formula, space group, method, absorption of a small sphere in water (400 to 700 nm) [μm²/μm³], absorption of a small sphere in water (700 to 1350 nm) [μm²/μm³]
Cu₄Zn₈In, I4/mmm, DFT-r2SCAN, 8.4, 1.6
Mg2ZrRh, P4mm, DFT-r2SCAN, 14, 5.3
PdCu₃, I4/mmm, DFT-r2SCAN, 22, 4.9
Y₃Ag₂Al₇, R3̄m, DFT-r2SCAN, 11, 4.1
RhGeSe₄, C2/m, r2SCAN+rVV10, 12, 5.0
Sc₃Ni₈Sn, R3m, DFT-r2SCAN, 15, 4.0
La2YMg2, Cmmm, DFT-r2SCAN, 19, 4.0
Y₅Ag, P4/mmm, DFT-r2SCAN, 22, 7.0
RuZnSi₄, I4/mcm, DFT-r2SCAN, 6.5, 1.1
ScAu₂Zn₂, P2₁/m, DFT-r2SCAN, 17, 4.1
W₂RuB₂, Immm, DFT-r2SCAN, 11, 3.6
Sr₂Zn₄GaAl₃, P4̄m2, DFT-r2SCAN, 16, 7.1